r²SCAN predicts that SnLa₂O [P4/nmm] has a net spin moment of 0.00 μB/atom.

r2SCAN+rVV10 gives α-lithium aluminate a net spin moment of 0.00 μB/atom.

PBEsol gives SrNi2Ge [P63/mmc] a net spin moment of 0.00 μB/atom.

r²SCAN gives PrBiHf2O7 [Cc] (remark: 4f moments left out) a net spin moment of 0.00 μB/atom.

r2SCAN+rVV10 gives CuTlTeS₃ [P2₁3] a net spin moment of 0.00 μB/atom.

r²SCAN gives BeZn₃S₄ [P6₃mc] a net spin moment of 0.00 μB/atom.

r²SCAN predicts that BeZnCuAg₃Si₂Se₇S [P1] has a net spin moment of 0.00 μB/atom.

r²SCAN predicts that cesium tungstate [C2/m] has a net spin moment of 0.00 μB/atom.